Crystal; Space group; Case; Method; Result
L12 Mn3Ge; Pm-3m; -; LDA; volume per atom 11.3 A^3/atom
lead cadmium sulfide Pb₂CdS₃; Immm, orthorhombic; ε_biax = +4.5% in the (001) plane; HSE06; softest optical mode frequency at q = 0 (negative if unstable) -95.79 1/cm